First-principles data

At the r2SCAN level, VWIr2 [Cmmm] shows a heat of formation of -0.4 eV/atom.